Q: What does HSE06 give for a Se dopant on an As site (SeAs) in AsIn2P in P4/mmm (1 in 8)?
A: The N(E) within ~0.4 eV of E_F is 0.362 states/eV per atom.

Task: estimate the PBEsol result for the (110) surface plane of SnVW in I4/mmm (8.9 Å film).
Answer: workfunction 4.73 eV

Q: What does r2SCAN give for an As dopant on a Sb site (AsSb) (next to 3 Al and 1 Ga) in Al3Ga5Sb8 in Cmm2 (1 in 16)?
A: The substitution energy is -0.46 eV.

Q: What does r2SCAN give for neutral antisite Pb on the Se sublattice (PbSe) (site 3 of 4) in MgPb7Se8 in P-1 (32-atom cell)?
A: The calculated HOMO-LUMO gap is 0.160 eV.

Task: estimate the PBEsol result for Cd5S2SeTe3Zn in Cm.
Answer: m_e* 0.06 m_e

Q: What does HSE06+D3(BJ) give for a Sn dopant on a Bi site (SnBi) (site 3 of 4) in BiBr (bismuth monobromide) in P-1 (1 in 16) (remark: doubtful: the run may have ended in a false, metastable or unconverged electronic or spin state)?
A: The calculated HOMO-LUMO gap is 0.000 eV, the total magnetic moment per cell is 0.500 Bohr magnetons and the largest local magnetic moment (spin contribution) is 0.164 Bohr magnetons.

Q: What does r2SCAN give for a neutral Li interstitial defect (Li_{i}) in B2MnO6Ti in R-3 (40-atom cell) (remark: doubtful: the run may have ended in a false, metastable or unconverged electronic or spin state)?
A: The calculated HOMO-LUMO gap is 0.000 eV.

Task: estimate the PBEsol result for the (110) surface plane of AlRh8 in I4/mmm (22.7 Å film).
Answer: N(E) within ~0.2 eV of E_F 1.481 states/eV per atom

Q: What does HISS give for the (110) surface plane of In4Ni3 in C2/m (11.6 Å film)?
A: The N(E) within ~0.2 eV of E_F is 0.370 states/eV per atom.

Task: estimate the PBEsol result for the (110) surface plane of MgMoZr2 in P4/mmm (7.2 Å film).
Answer: workfunction 4.14 eV

Task: estimate the r2SCAN+rVV10 result for Br3ClCo4Se4 in P1.
Answer: compression modulus 37 GPa

Q: What does r2SCAN give for TlFeSe2 in C2/m (remark: not the ground state; doubtful)?
A: The N(E) within ~0.2 eV of E_F is 0.615 states/eV per atom.

Task: estimate the r2SCAN+D3(BJ) result for a two-dimensional structure of Ge2S3Se5Sn2 in Pm (3 layers) (remark: doubtful).
Answer: VBM depth below vacuum 6.36 eV

Task: estimate the WC result for Ta substituting for Ga (site 2 of 2) in monoclinic Ga2S3 in Cc (1 in 12).
Answer: calculated largest gap near E_F 1.171 eV and calculated HOMO-LUMO gap 0.205 eV
As measured, undoped Ga2S3 (Cc) has a band gap of 3.2 eV.

Task: estimate the HSE06 result for the (110) surface of Heusler TiPd2Al in Fm-3m (6.6 Å film) (remark: doubtful: it includes the strain energy of another functional's geometry).
Answer: surface energy per unit area 1.54 J/m2

Q: What does rSCAN give for the (110) surface plane of Li3SbO4 (lithium orthoantimonate) in P2/c (7.6 Å film)?
A: The E_vac − E_CBM is 2.78 eV.

Task: estimate the rVV10 result for a Cr dopant on a W site (Cr_{W}) in Mo2Te8VW in P-6m2 (1 in 4).
Answer: substitution energy 0.07 eV

Task: estimate the LDA result for neutral antisite In on the Sn sublattice (InSn) (next to 3 Ag, 3 In and 6 Sn) in Ag3In7Sn2 in P3m1 (36-atom cell, from the pure elements) (remark: doubtful: it includes the strain energy of another functional's geometry).
Answer: formation energy -0.05 eV

Q: What does BLYP give for the (11-20) surface plane of hexagonal tantalum diboride (9.3 Å film)?
A: The N(E) within ~0.2 eV of E_F is 0.307 states/eV per atom.

Task: estimate the LDA result for a Si dopant on an Al site (SiAl) (site 1 of 4) in Al7AsP6 in Imm2 (1 in 14) (remark: doubtful: it includes the strain energy of another functional's geometry).
Answer: substitution energy 1.65 eV

Task: estimate the PBEsol result for AgHfNb in P4/nmm.
Answer: compression modulus 145 GPa

Task: estimate the HSE06 result for the (100) surface of FePdP in P4/nmm (7.2 Å film).
Answer: calculated electronic band gap 0.00 eV

Q: What does MS-PBEl give for neutral antisite Sn on the Ge sublattice (SnGe) in GeSnTe3 in P-31m (30-atom cell)?
A: The N(E) within ~0.4 eV of E_F is 0.335 states/eV per atom.

Q: What does optB86b-vdW+SOC give for BCr2Pt6 in Fm-3m?
A: The largest local magnetic moment (spin contribution) is 3.289 Bohr magnetons and the largest single-atom μ_orb (magnitude) is 0.143 Bohr magnetons.

Q: What does HSE06 give for the (11-20) surface plane of AgBr3 in R-3m (4.2 Å film)?
A: The VBM depth below vacuum is 7.09 eV.

Q: What does MACE-MPA-0 (machine-learned potential) give for Hf substituting for Al in Fe3Al in Fm-3m (1 in 8)?
A: The substitution energy is 0.66 eV.

Task: estimate the HSE06 result for the (010) surface plane of Ga2GeO5 in Cmcm (9.8 Å film).
Answer: calculated direct band gap 4.069 eV

Q: What does HSE03 give for CaGa2Mg5 in C2/m?
A: The N(E) within ~0.4 eV of E_F is 0.338 states/eV per atom.

Task: estimate the r2SCAN result for CoGaPtSc in F-43m.
Answer: calculated electronic band gap 0.00 eV

Task: estimate the PBEsol result for BGaP2 in P3m1.
Answer: formation energy from the elements -0.16 eV atom⁻¹

Task: estimate the HSE06 result for a Tl dopant on an Al site (TlAl) in AlBa in R-3m (1 in 14) (remark: doubtful).
Answer: calculated largest gap near E_F 0.296 eV and calculated HOMO-LUMO gap 0.296 eV

Task: estimate the PBEsol result for a Cu dopant on a Mg site (CuMg) in In8Mg in I4/mmm (1 in 4) (remark: doubtful).
Answer: substitution energy 1.00 eV